Calculated properties

## rhombohedral Al₂Ga₃InN₆ (space group R3)
DFT-PBEsol results
lattice parameter a: 5.572 Å
lattice constant c: 15.60 Å

## TaB (space group Fm-3m)
DFT-PBE results
lattice parameter a: 4.600 Å
calculated density: 13.09 g/cm^3
average nearest-neighbor distance ⟨d_NN⟩: 2.300 Å
smallest interatomic separation: 2.300 Å
experiment: TaB (CrB type, Cmcm): density = 14 g/cm³ (pycnometer)

## alpha-germanium(II) telluride (space group R3m)
DFT-PBE results
lattice parameter a: 4.219 Å
lattice constant c: 10.86 Å
calculated density: 5.957 g/cm^3
average nearest-neighbor distance ⟨d_NN⟩: 2.847 Å
smallest interatomic separation: 2.847 Å
experiment: a = 4.19, c = 10.6 Å (rhombohedrally distorted NaCl type), density = 6.14 g/cm³

## HfO2 (space group Pca21), Nb substituting for Hf, 25% Nb
DFT-PBEsol results
lattice parameter a: 5.186 Å
length of lattice vector b: 4.981 Å
lattice constant c: 5.010 Å
⟨d⟩ from the doped site to its 7 NNs: 2.110 Å
volumetric strain based on volume per atom: -0.927 %